Q: What does rev-vdW-DF2 give for GaGeTe (space group No. 166)?
A: The ρ_calc is 5.28 g/cm³ and the N(EF) is 0.01 per eV per atom.
As measured, GaGeTe (R-3m) has a density of 5.3 g/cm³ (rhombohedral, directly measured, below X-ray density).

Q: What does r2SCAN meta-GGA give for Heusler YAg2In?
A: The ρ_calc is 8.29 g/cm³, the formation energy ΔEcp relative to the most competing phases is -25 meV/atom, the E_coh per atom is 3.47 eV/atom and the N(EF) is 0.34 per eV per atom.

Q: What does r2SCAN meta-GGA give for NaBa(CO3)F (space group P-6m2)?
A: The ρ_calc is 3.98 g/cm³, the formation energy ΔEcp relative to the most competing phases is 30 meV/atom and the E_coh per atom is 5.44 eV/atom.

Q: What does r2SCAN meta-GGA give for lanthanum cobalt nickel boride (LaCo2NiB2) (space group No. 65)?
A: The ρ_calc is 8.09 g/cm³, the E_coh per atom is 5.38 eV/atom and the N(EF) is 0.269 per eV per atom.

Task: estimate the r2SCAN meta-GGA result for Cr4Se3S3 (space group No. 146).
Answer: ρ_calc 4.78 g/cm³, formation energy ΔEcp relative to the most competing phases 13 meV/atom and E_coh per atom 3.97 eV/atom

Q: What does r2SCAN+rVV10 give for Ti4Ag9Ga3 (space group P4/mmm)?
A: The ρ_calc is 8.72 g/cm³, the E_coh per atom is 3.78 eV/atom and the N(EF) is 0.441 per eV per atom.

Q: What does r2SCAN+rVV10 give for cesium gold telluride (Cs3AuTe2) (space group No. 15)?
A: The ρ_calc is 5.04 g/cm³ and the E_coh per atom is 2.88 eV/atom.

Task: estimate the DFT (PBEsol) result for TiTc (space group Pm-3m).
Answer: ρ_calc 8.38 g/cm³ and N(EF) 0.79 per eV per atom

Q: What does r2SCAN meta-GGA give for the Ca-Mg-Al compound Ca2MgAl3 (space group No. 194)?
A: The ρ_calc is 2.27 g/cm³, the formation energy ΔEcp relative to the most competing phases is 22 meV/atom, the E_coh per atom is 3.06 eV/atom and the N(EF) is 0.55 per eV per atom.

Task: estimate the r2SCAN meta-GGA result for potassium titanium molybdenum oxide (K2TiMoO6) (space group No. 160).
Answer: ρ_calc 4.27 g/cm³, formation energy ΔEcp relative to the most competing phases 62 meV/atom and E_coh per atom 5.44 eV/atom

Task: estimate the r2SCAN+rVV10 result for Na2SrSbH (space group No. 127).
Answer: ρ_calc 3.56 g/cm³, formation energy ΔEcp relative to the most competing phases 19 meV/atom and E_coh per atom 2.59 eV/atom

Q: What does r2SCAN meta-GGA give for magnesium palladium silicide (MgPd5Si) (space group No. 123)?
A: The ρ_calc is 9.08 g/cm³, the formation energy ΔEcp relative to the most competing phases is -1 meV/atom, the E_coh per atom is 4.44 eV/atom and the N(EF) is 0.31 per eV per atom.

Task: estimate the r2SCAN meta-GGA result for RbAc2CuSeS3 (space group No. 40) (non-spin-polarized).
Answer: ρ_calc 5.36 g/cm³ and E_coh per atom 4.79 eV/atom

Q: What does r2SCAN+rVV10 give for Ra2NI (space group No. 164)?
A: The ρ_calc is 7.39 g/cm³, the formation energy ΔEcp relative to the most competing phases is -29 meV/atom and the E_coh per atom is 3.55 eV/atom.

Task: estimate the r2SCAN meta-GGA result for GaSeCl (space group No. 156).
Answer: ρ_calc 3.79 g/cm³, formation energy ΔEcp relative to the most competing phases 5 meV/atom and E_coh per atom 3.23 eV/atom
Experiment gives GaSeCl (phase not stated) a density of 3.54 g/cm³.

Q: What does r2SCAN+rVV10 give for CsCl-type TlCl?
A: The ρ_calc is 7.29 g/cm³, the formation energy ΔEcp relative to the most competing phases is -215 meV/atom and the E_coh per atom is 3.05 eV/atom.
When it is measured, the density is 7 g/cm³ (288 to 298 K) and the cohesive energy is 117.5 kcal/mol (298 K).

Q: What does optB86b-vdW give for W2TcAsSe5 (space group No. 8)?
A: The ρ_calc is 8.51 g/cm³.

Task: estimate the r2SCAN meta-GGA result for magnesium zinc silicide (MgZnSi) (space group No. 216).
Answer: ρ_calc 3.51 g/cm³, formation energy ΔEcp relative to the most competing phases 78 meV/atom and N(EF) 0.08 per eV per atom

Task: estimate the r2SCAN+rVV10 result for cadmium arsenide (CdAs2) (space group No. 98).
Answer: ρ_calc 5.83 g/cm³, formation energy ΔEcp relative to the most competing phases -25 meV/atom and E_coh per atom 2.62 eV/atom
Experiment gives it a density of 5.86 g/cm³ (293 K).

Task: estimate the r2SCAN meta-GGA result for ScGa3Al2 (space group P-3m1).
Answer: ρ_calc 5.08 g/cm³, formation energy ΔEcp relative to the most competing phases 34 meV/atom, E_coh per atom 3.60 eV/atom and N(EF) 0.31 per eV per atom

Task: estimate the r2SCAN+rVV10 result for potassium tantalum fluoride (KTaF6) (space group No. 132).
Answer: ρ_calc 4.28 g/cm³, formation energy ΔEcp relative to the most competing phases -31 meV/atom and E_coh per atom 5.35 eV/atom

Q: What does r2SCAN+rVV10 give for barium cadmium phosphide (Ba2CdP2) (space group No. 36)?
A: The ρ_calc is 4.93 g/cm³, the formation energy ΔEcp relative to the most competing phases is -48 meV/atom and the E_coh per atom is 3.66 eV/atom.

Q: What does vdW-DF3-opt2 give for YOBr (space group No. 129)?
A: The ρ_calc is 5.17 g/cm³ and the formation energy ΔEcp relative to the most competing phases is -100 meV/atom.

Q: What does r2SCAN meta-GGA give for the Pr-Cd compound PrCd3 (space group No. 225)?
A: The ρ_calc is 8.21 g/cm³, the formation energy ΔEcp relative to the most competing phases is 14 meV/atom and the N(EF) is 0.34 per eV per atom.

Q: What does r2SCAN+D4 give for demicheleite-(Cl) (BiSCl) (space group Pnma)?
A: The ρ_calc is 5.87 g/cm³ and the formation energy ΔEcp relative to the most competing phases is -36 meV/atom.
In the lab, BiSCl (Pnma) shows a density of 6.04 g/cm³ (298 K, X-ray).

Q: What does r2SCAN meta-GGA give for nickel platinum silicide (Ni2PtSi) (space group No. 140)?
A: The ρ_calc is 11.83 g/cm³, the E_coh per atom is 5.40 eV/atom and the N(EF) is 0.271 per eV per atom.

Task: estimate the r2SCAN meta-GGA result for zirconium cadmium carbide (Zr2CdC) (space group No. 194).
Answer: ρ_calc 6.93 g/cm³, formation energy ΔEcp relative to the most competing phases 29 meV/atom, E_coh per atom 5.64 eV/atom and N(EF) 0.53 per eV per atom

Q: What does r2SCAN meta-GGA give for Li19Nb3Rh2Te5 (space group P4mm)?
A: The ρ_calc is 3.46 g/cm³, the formation energy ΔEcp relative to the most competing phases is 35 meV/atom, the E_coh per atom is 3.12 eV/atom and the N(EF) is 0.28 per eV per atom.

Task: estimate the r2SCAN meta-GGA result for ThGe2N4 (space group I-4).
Answer: ρ_calc 7.30 g/cm³, formation energy ΔEcp relative to the most competing phases 58 meV/atom and E_coh per atom 5.36 eV/atom

Q: What does r2SCAN+D4 give for CdGa2Ge2Te2I2 (space group No. 164)?
A: The ρ_calc is 5.46 g/cm³.

Task: estimate the r2SCAN meta-GGA result for In2Se3 (space group Cm).
Answer: ρ_calc 4.50 g/cm³, formation energy ΔEcp relative to the most competing phases 21 meV/atom and E_coh per atom 3.15 eV/atom
Experimentally, In2Se3 (phase not stated) has a density of 5.7 g/cm³ and a cohesive energy of 3.05 eV per atom (heats of formation).

Task: estimate the r2SCAN meta-GGA result for La2BiO4Cl (space group No. 99).
Answer: ρ_calc 6.51 g/cm³, formation energy ΔEcp relative to the most competing phases 5 meV/atom and E_coh per atom 5.75 eV/atom